We ran r2SCAN+rVV10 on H/Mo(100) with 20.2 H atoms nm⁻² adsorbed on the originally clean surface (0.79 nm² surface cell) (remark: from a provisional projection; r2SCAN+rVV10's magnetism here may be an artefact) and found that its mean ICOHP of the intact back bonds to Mo before the modification (surface Mo bonded to 4 H of the added atoms) is -2.18 eV and its mean ICOHP of the intact back bonds to Mo after the modification (surface Mo bonded to 4 H of the added atoms) is -1.63 eV.
We ran HISS on In on Al's site near the interface of Al2O3 on As-terminated In0.5Ga0.5As(001) (1.3 Å into the amorphous Al2O3 from interface 1, the upper (001) face of In0.5Ga0.5As terminated in arsenic, at a site bonded to 4 oxygen atoms) (remark: one site in one model; shallow levels aren't counted) and found that its stable charge across the gap of In0.5Ga0.5As is 0.00 e.
When aqueous [Cu(C6H18N4)]⁺ (roughly tetrahedral, singlet, ligand bound by 4 amine N; ligand, in any protonation state: triethylenetetramine) is calculated with B3LYP-D4/C-PCM with no outer waters, the N-H bond length of the most positive H is 1.022 Å, the zero-point energy is 693.9 kJ/mol and the coordination number of Cu is 4.
When the reaction Si3H8* + Cl* → SiH3SiH2SiH2* + HCl* on Si-terminated CoSi2(111) precovered with 9.0 Cl per nm² (1.12 nm² cell) is calculated with optB88-vdW//rev-vdW-DF2 (remark: not checked against measurements; the surface itself rearranges; the layer rearranges into a higher form than its reference, and a lower one may exist; may include a further rebuilding of the surface), the reaction energy (each species adsorbed separately) is 0.92 eV.
When the reactant complex (RC) of the protolysis RuF5(g) + HCl(g) → RuClF4(g) + HF(g) (spin multiplicity 4) is calculated with ωB97X-D3(BJ), the Ru-F distance (bond that the reaction breaks) is 1.85 Å, the Ru-F Mayer bond order (bond that the reaction breaks) is 0.83, the H-Cl distance (bond that the reaction breaks) is 1.29 Å, the H-Cl Mayer bond order (bond that the reaction breaks) is 0.93, the Ru-Cl distance (bond that the reaction forms) is 2.53 Å and the Ru-Cl Mayer bond order (bond that the reaction forms) is 0.49.
When the recoil ejection of SiF from the surface of Si(111):Cl (1 Cl per top Si) after Cl → F exchange at 0.9 sites/nm² (entire SiF fragment knocked perpendicularly away from the surface, initially held by 3 Si–Si bonds with its Si atom 2.07 Å lower than the highest atom, lateral cell area 1.15 nm², 0 K) is calculated with r2SCAN molecular dynamics (remark: this method missed its lab check on differences between elements' cohesive energies; the threshold for a recoil of one of its atoms alone could be quite different), the threshold recoil energy is 7.38 eV and the ratio of the threshold recoil energy to the frozen-atom removal energy is 1.19.
We ran HSE06 hybrid DFT on an O vacancy with added H near the interface of amorphous SiO2 on β-Ga2O3(-201) (β-Ga2O3, 1.0 Å from interface 1) (remark: one site in one model; the passivant doesn't stay bonded at the defect; an unsure charge correction; its depth differs with its charge; not checked against measurements) and found that its passivation reaction energy (negative if exothermic) exchanging atoms with H2 molecules (Fermi level at mid-gap of β-Ga2O3) is -1.22 eV.
When Al_Si-Ga_Si in alpha-quartz SiO2 (charge -1, spin 1/2, about C1 symmetry, nucleus: Si with 4 O at 1.58 to 1.62 Å, 3.91 Å from the atom with the most spin) is calculated with DD-PBE0 on HSE06 geometries (remark: the isotropic part lacks core polarization), the isotropic ²⁹Si hyperfine coupling a is 0.60 MHz and the axial ²⁹Si hyperfine coupling b (A∥ = a + 2b) is -0.28 MHz.